We ran transition-state theory on ωB97M-V//r²SCAN+rVV10 on the reaction N-H* + MoCp2H2 → N-MoH2(C5H5)* + CpH (MoCp2H2 = bis(cyclopentadienyl)dihydridomolybdenum) on a-Si₃N₄ slab terminated by NH₂ (4.3 nm⁻²) and NH (4.3 nm⁻²) (1.16 nm² cell, gas at 10 Pa) (remark: not checked against measurements; its edge-sharing tetrahedra may be unusually reactive; one patch of a glass that a learned potential made; the slab has a lower form) and found that its Arrhenius desorption energy E_des of the gaseous product, T = 250 °C is 0.88 eV and its log10 of the rate coefficient for desorption of the gaseous product in s⁻¹ at 250 °C is 10.3.